* gas-phase dissociation GeF4(PMe3) → GeF4 + PMe3: B2GP-PLYP-D3(BJ)//ωB97X-D3(BJ) (remark: not checked against measurements) dissociation energy at 0 K 0.88 eV
* 4H-SiC, (Cl_C–H_i) defect complex, 4H polytype, charge +1, spin 1/2, on the quasi-cubic site of C, about C1 symmetry, nucleus: Si with 4 C at 1.87 to 1.90 Å, 3.31 Å from the atom with the most spin: DD-PBE0 on HSE06 geometries (remark: the isotropic part lacks core polarization) Fermi-contact hyperfine coupling a for silicon-29 -62.4 MHz, axial component b of the ²⁹Si hyperfine tensor (A∥ = a + 2b) -2.50 MHz
* pair of neutral Mg and Os atoms in vacuum, different orbitals for different spins, lowest state found: scalar-relativistic r²SCAN S² expectation value at an internuclear distance of 1.2 Å 0.00, S² expectation value at an internuclear distance of 1.3 Å 0.00, S² expectation value at an internuclear distance of 1.4 Å 2.01, S² expectation value at an internuclear distance of 1.5 Å 2.03, S² expectation value at an internuclear distance of 1.6 Å 2.07, S² expectation value at an internuclear distance of 1.8 Å 2.11
* the reaction CH3NH2* → CH3* + NH2* on Si-terminated NiSi2(111): harmonic transition-state theory on optB88-vdW//rev-vdW-DF2 (remark: the same calculation in rev-vdW-DF2 missed its lab check on barriers) decadic logarithm of the forward rate coefficient in s⁻¹ at 200 °C -4.2, decadic logarithm of the forward rate coefficient in s⁻¹ at 300 °C -1.3, decadic logarithm of the forward rate coefficient in s⁻¹ at 400 °C 0.9, log10 of the site-normalized backward rate constant in s⁻¹ at unit coverages, 300 °C -12.3, log₁₀ of the surface reaction probability per collision from the gas phase at 300 °C -9.1
* asymmetric 10.9° tilt grain boundary about [0001], (1 -2 1 0)/(1 -3 2 0) in hcp Ru: r²SCAN (remark: a lower structure may exist) largest interstitial void radius (void center to nearest nucleus) 1.99 Å
* amorphous SiO2 with 4.1 OH per nm², surface O atom (bonded to Si, and to Si of the adsorbate; 0.2 Å below the adsorbate-free surface's top heavy atom) beside reacted SiF2 (inserted into a surface Si-O bond), coverage 0.69 per nm²: r²SCAN+rVV10 (remark: one small patch, and a learned potential made the glass; the surface is metastable, as it has a lower form; other products may be lower) O–Si bond length 1.62 Å, O(surface)-Si(adsorbate) bond distance 1.63 Å
* amorphous In-Ga-Zn oxide (In:Ga:Zn = 4:2:3), O atom (neighbours Zn at 2.02 Å (which has 4 O), In at 2.06 Å (6 O), Zn at 2.07 Å (4 O), In at 2.14 Å (5 O)), defect-free, quenched sample 3, rearranged to a lower form, 1 eV broadening, energy scale calibrated to ZnO's measured peak: r²SCAN with a full core hole (remark: not checked against measurements; a learned potential made the glass) absolute height of the 1st of 4 peaks in the oxygen K-edge absorption spectrum 0.67 Mb, X-ray absorption cross-section σ at the 2nd of 4 O K-edge peaks 0.81 Mb, O K-edge XANES peak cross-section (peak 3 of 4) 0.82 Mb, photoabsorption cross-section σ at O K-edge peak 4 of 4 0.41 Mb
* protolytic equilibrium [Sc(OH)3(H2O)3] ⇌ [Sc(OH)4(H2O)2]⁻ + H⁺ in aqueous medium: ωB97M-V/SMD//B3LYP-D4 with no outer waters and a literature proton hydration energy (remark: this method missed its lab check; the method's mean absolute error on like measurements is 4.1 log units) acid ionization constant (pK_a) at 25 °C 12.8, standard Gibbs free energy change for the reaction at 25 °C 73.1 kJ mol⁻¹
* anatase (TiO2), V_Ti center, charge -3, spin 1/2, about C2v symmetry, nucleus: O with 2 Ti at 1.98 Å, with the most spin: DD-PBE0 on HSE06 geometries (remark: this charge is never the stable one) isotropic hyperfine parameter a for ¹⁷O -39.2 MHz, oxygen-17 anisotropic hyperfine constant b, defined by A∥ = a + 2b -125 MHz, ¹⁷O NQCC -14.4 MHz, spin-up minus spin-down electron count in the atom's Voronoi cell 0.856 electrons
* clean Si(100)-p(2×2) with buckled dimers, C atom (in C4H10N; bonded to 3 H and C; one of 2 alike) of reacted SiH3(NEt2) (split into SiH3 (on Si) and C4H10N (on Si)), areal coverage of 0.85 per square nanometer: r²SCAN ΔSCF on r²SCAN+rVV10 geometries (remark: its lab check passed, but had no case like this; other products may be lower) C 1s core ionization energy (relative to the vacuum level of the surface with no adsorbate, calibrated using one experimental peak) 289.62 eV
* cleavage of the Ga–As bond by H3PO4 in water for the Ga(OH)2(H2O)-AsH2 cluster model of GaAs, no further explicit waters, etchant at 1 mol/L, a path on which the metal first binds the new group: PBE0-D3(BJ)/SMD//B3LYP-D4 (remark: this method missed its lab check; the change with temperature is unreliable; the metal has fewer neighbors than in many solids, so may react far more easily than its film; the metal may hold too few waters; ωB97M-V's barriers on metals are below measured ones) lg(k/s⁻¹) per bond from Eyring theory at 80 °C and c(etchant) = 1 mol/L 3.5, lg(k/s⁻¹) per bond from Eyring theory at 160 °C and c(etchant) = 1 mol/L 5.2
* aqueous SiH(GeH3)(SiH3)-SiH3, before any attack on the bond shown by the dash: ωB97M-V/SMD//B3LYP-D4 Si-Si Wiberg bond order (bond to the leaving group) 1, intrinsic atomic orbital (IAO) charge on the Si center 0.04 e, charge of the departing Si atom in the intrinsic atomic orbital basis 0.41 e, orbital energy of the HOMO -9.611 eV, LUMO energy (may be a diffuse state) 1.115 eV
* O-substituted CoAl(110) (one Al replaced in the terminating Al/Co plane), O displaced from the lattice site after relaxation: rev-vdW-DF2 (remark: metastable, as the impurity lies lower away from the site) Δz of O from the topmost clean-surface atoms (positive outward) 0.43 Å, deviation of the oxygen atom from the regular lattice position 1.41 Å, O–Al NN distance 1.79 Å, O–Co NN distance 1.93 Å, net Bader charge of O -1.22 e, Δr_max (host atoms) 0.26 Å
* amorphous phase of In-Ga-Zn-O with 5:1:3 cation stoichiometry, O atom (bonded to 3 In and 1 Ga at 1.88 to 2.23 Å), pristine structure from quench run 3: HSE06 on r²SCAN geometries (remark: such values missed their lab check; a learned potential made the glass) ¹⁷O quadrupole coupling constant (C_Q) -2.43 MHz
* reaction Mo(CH2CHCH2)Cp(CO)2* → Mo(cyclo[CCHCHCHCH])(CH2CHCH2)(CO)2* + H* on Mo(110) precovered with 11.4 H per nm², surface cell area 1.75 nm²: RPBE//rev-vdW-DF2 (remark: an adsorbed state may be short-lived) Ea from the adsorbed reactant 1.99 eV
* rhombohedral ZnInGaO4 (space group R3m, rhombohedral), Ag_In center: G₀W₀@r²SCAN + r²SCAN relaxation energies (remark: less sure for a partly filled d or f shell; a charge may not be stable; the host's gap may be too narrow; a doubtful quasiparticle; not converged with the cell's size; not checked against measurements) (1-/2-) CTL above the VBM 3.08 eV
* gaseous PdCp(NH2), name: amido(cyclopentadienyl)palladium: r²SCAN-D4//ωB97X-D3(BJ) E(triplet) − E(singlet) 0.08 eV
* β-Si3N4 (space group P63/m), B on Si's site, charge -1, atom: N with 1 B at 1.62 Å and 2 Si at 1.72 Å, 1.6 Å from the defect: PBEsol ΔSCF on r²SCAN geometries (remark: such values missed their lab check) nitrogen 1s core-electron binding energy minus its value at the same site in the defect-free lattice -0.97 eV, N 1s core-level binding energy shift relative to the average over N sites in the perfect crystal -0.88 eV
* the reaction Al(CH3)* + H* → Al* + CH4* on Cu(111): optB88-vdW//rev-vdW-DF2 (remark: the same calculation in rev-vdW-DF2 missed its lab check) Ea relative to separately adsorbed reactants 1.82 eV
* reaction Sc(Me-amd)* → Sc(CH3NC(CH3)NCH2)* + H* on Sc/Si-terminated ScSi(010) (axes c < a < b), Me-amd: N,N'-dimethylacetamidinate: harmonic transition-state theory on r²SCAN+rVV10//rev-vdW-DF2 (remark: the same calculation in rev-vdW-DF2 missed its lab check on barriers; the barrier may be too low, as DFT didn't follow the whole path) log10 of the site-normalized backward rate constant in s⁻¹ at unit coverages, 300 °C 4.4
* chlorine substituting for oxygen in amorphous indium gallium oxide with In:Ga = 3:1, on a fourfold-coordinated O site with In neighbors at 2.15, 2.16, 2.17 and 2.21 Å in the defect-free host: HISS (remark: a learned potential made the glass; not checked against measurements; one site in one model) (1+/1-) CTL below the CBM -0.56 eV
* zinc on the Al sublattice at the Σ3 (112)[1-10] symmetric tilt grain boundary in RuAl with the CsCl structure, with 4.59 solute atoms per square nanometre: r²SCAN + Landauer transport (remark: this method missed its lab check on pure metals' clean boundaries; may not be converged) change in specific resistance relative to the clean grain boundary 0.102 fΩ m², ASR (area-specific resistance) 0.758 fΩ m², average electron reflection coefficient 50.9 %, Landauer G/A 0.6716 ×10¹⁵ S/m²
* rutile cell of 12 TiO2 formula units with 4 Ti replaced with Al and 2 O atoms removed, one quasi-random cell, stress-free, space group Pm, the ideal rutile cell's axes a ≤ b: LDA (remark: not checked against measurements) cell length a 4.501 Å, length of lattice vector b 4.501 Å, lattice parameter c 2.913 Å, V/f.u. 29.47 Å^3, largest departure of a unit-cell angle from 90° 2.8 deg
* Ti-substituted R3m InGaZnO4 (Zn-site fraction 6.25%, dopant density 7.7×10²⁰ cm⁻³), Ga/Zn layer-ordered crystal, periodic neutral dopants, pristine r2SCAN cell, no SOC: r²SCAN (remark: not checked against measurements) EF − EC (undoped host with the same number of electrons in jellium) 1.423 eV
* isolated Zn atom dissolved in compacted a-SiO2, net charge 0, mean of per-cell minimum-energy sites: DD-PBE0 on r²SCAN geometries (remark: not checked against measurements; the glass is a bond-switching model) E_sol (ref. free Zn atom) 0.32 eV
* hydroxylated monoclinic HfO2(-111), with 2.3 terminal OH and 2.3 bridging OH per nm², C atom (bonded to H and 3 F) of intact adsorbed CHF3, coverage 0.76 per nm²: r²SCAN ΔSCF on r²SCAN+rVV10 geometries (remark: its lab check passed, but had no case like this; less sure, as electrons probably drifted into a level that the hole pulls down) C 1s core ionization energy (relative to the vacuum level of the surface with no adsorbate, calibrated using one experimental peak) 297.68 eV
* gas-phase ion-pair formation e⁻ + SiF3(NEt2) → SiF2(NEt2)⁺ + F⁻ + e⁻: B2GP-PLYP-D3(BJ)//ωB97X-D3(BJ) (remark: not checked against measurements) Eth (thermochemical, 0 K) 10.45 eV
* amorphous In-Ga mixed oxide with a molar In-to-Ga ratio of 1:2, O atom (bonded to 2 In and 1 Ga; 3.16 Å from the defect) at an O vacancy (charge +2; the missing O was bonded to 1 In and 2 Ga; nearest metals In at 1.9 Å, Ga at 2.0 Å, Ga at 2.1 Å, In at 3.3 Å and In at 3.4 Å): LAK on r²SCAN geometries (remark: such values missed their lab check; a learned potential made the glass; includes a lasting rearrangement of the glass) ¹⁷O quadrupole coupling constant (C_Q) 5.23 MHz
* gaseous IrF2Cl2⁺, singlet, cation of: dichlorodifluoroiridium: ωB97M-V//ωB97X-D3(BJ) (remark: a ground state's spin is unsure) E(triplet) − E(singlet) 0.02 eV, quintet-state electronic energy relative to the singlet state 0.36 eV
* interstitial H in a stack of orthorhombic Hf0.5Zr0.5O2 between TiN(111) electrodes, interface 1, 1.8 Å from the electrode's surface plane, 6.3×10¹³ /cm²: r²SCAN (remark: one site in one model) defect-to-electrode electron transfer (Bader charge analysis) 0.17, shortest bond length of the H atom, to Ti 1.82 Å, Bader effective charge of the H atom (negative = electrons gained) -0.68 e
* hydrogen interstitial defect in amorphous In-Ga-Zn oxide of metal composition In:Ga:Zn = 1:4:1, simulation cell of 174 atoms, sample ID 1: r²SCAN + transition-state theory (remark: a learned potential made the glass; not checked against measurements) proton-to-deuteron diffusion coefficient ratio at 100 °C 1.5, proton-to-deuteron diffusion coefficient ratio at 200 °C 1.4, proton-to-deuteron diffusion coefficient ratio at 300 °C 1.4, proton-to-deuteron diffusion coefficient ratio at 400 °C 1.3
* antiparallel bilayer of ZrS2 on H-MoTe2 sliding from AbA BaC to AbA CbA stacking, stacking listed bottom to top, anions in uppercase, layers strained to a common in-plane lattice constant: r²SCAN+rVV10 (remark: not checked against measurements; rough, as the gap is nearly or fully closed) peak interlayer shear stress (out of AbA CbA stacking) 436 MPa